Calculated properties

ωB97M-V/SMD//B3LYP-D4 with no outer waters run on aqueous [VO2(H2O)4]⁺, distorted octahedral, singlet finished: Wiberg index of the vanadium–oxo bond = 1.93, minimum V–water Wiberg bond order = 0.18, V–H₂O Wiberg bond order (highest value) = 0.34